* PbSnSSe [P2/m], point defect In_Pb (next to 4 S and 2 Se), 1 in every 8 substituted: BLYP (remark: doubtful: it includes the strain energy of another functional's geometry) substitution energy 0.26 eV